rhombohedral MgCr₃Fe₂O₈ in R3m, no. 160, neutral iron vacancy (V(Fe)) (6-fold site), 28-atom host supercell by HSE06 => density of states within about 0.4 eV of the Fermi level 0.038 states/eV per atom, spin polarisation near the Fermi level 100 %, net spin moment of the cell 12 μB, largest spin moment on one atom 4.138 μB
Nb5WC3 in P3m1, V substituting for W, 1 in 4 by PBEsol => density of states within about 0.4 eV of the Fermi level 0.466 states/eV per atom
CaW2B6 in Immm, neutral N interstitial, 27-atom cell by r2SCAN => density of states within about 0.4 eV of the Fermi level 0.253 states/eV per atom
monoclinic VPt₄Pd₂ in C2/m, no. 12 by HSE06 => density of states within about 0.4 eV of the Fermi level 0.682 states/eV per atom
Pd5AgP in P4/mmm, In substituting for Ag, 1 in 4 by HSE06 => density of states within about 0.4 eV of the Fermi level 0.312 states/eV per atom
hexagonal V₂Fe₃Ge in P6₃/mmc, no. 194, neutral vanadium vacancy (Vac(V)), 36-atom host supercell by r2SCAN (remark: doubtful) => density of states within about 0.4 eV of the Fermi level 0.737 states/eV per atom, spin polarisation near the Fermi level 4.79 %, net spin moment of the cell 29.19 μB, largest spin moment on one atom 2.303 μB
Zr5InPb3 in P63/mcm, Hg substituting for In, 1 in 4 by AM05 => density of states within about 0.4 eV of the Fermi level 0.716 states/eV per atom
tetragonal Ag₅Se₄ in I4/m, no. 87, gold substitutional on silver (Au(Ag)) (6-fold site), 1 in every 15 substituted by optPBE-vdW => density of states within about 0.4 eV of the Fermi level 0.469 states/eV per atom